Calculated properties

1. α-Ga2O3 (R-3c) with In on 3.12% of the Ga sites (1.3×10²¹ cm⁻³), periodic array of neutral dopants, at the undoped r2SCAN lattice: DFT (r2SCAN) (remark: not checked against measurements) mean Δa/a_0 (free cell) 0.313 %, relative change in lattice parameter c on relaxing the cell 0.249 %, basal-plane strain upon cell relaxation 0.345 %, dopant-induced linear strain normalized to dopant density 2.42 Å^3, calculated lattice-strain contribution to the doping-induced band gap change -0.106 eV
2. MoS2 (2H polytype, P63/mmc) containing 5.8×10²⁰ Re atoms per cm³ on 3.12% of its Mo lattice sites, neutral impurities arranged periodically in the bulk layered host, at the pure host's r2SCAN+rVV10 lattice constants: r²SCAN+rVV10 (remark: not checked against measurements; rough, as the carriers share unlike valleys) mean Δa/a_0 (free cell) -0.040 %, relative change in lattice parameter c on relaxing the cell -0.152 %, basal-plane strain upon cell relaxation 0.016 %, dopant-induced linear strain normalized to dopant density -0.69 Å^3, calculated lattice-strain contribution to the doping-induced band gap change -0.008 eV
3. BAs:C (F-43m, [C] = 1.1×10²¹ cm⁻³, 3.12% of the B sublattice), neutral dopants in a periodic supercell, undoped r2SCAN lattice parameters: DFT (r2SCAN) (remark: not checked against measurements) mean Δa/a_0 (free cell) -0.107 %, dopant-induced linear strain normalized to dopant density -0.94 Å^3, calculated lattice-strain contribution to the doping-induced band gap change -0.003 eV
4. WSe2 (2H polytype, P63/mmc) containing 6.7×10²⁰ Mo atoms per cm³ on 4.17% of its W lattice sites, neutral impurities arranged periodically in the bulk layered host, at the pure host's r2SCAN+rVV10 lattice constants: r²SCAN+rVV10 (remark: not checked against measurements) mean Δa/a_0 (free cell) 0.003 %, relative change in lattice parameter c on relaxing the cell -0.013 %, basal-plane strain upon cell relaxation 0.010 %, dopant-induced linear strain normalized to dopant density 0.04 Å^3, calculated lattice-strain contribution to the doping-induced band gap change -0.001 eV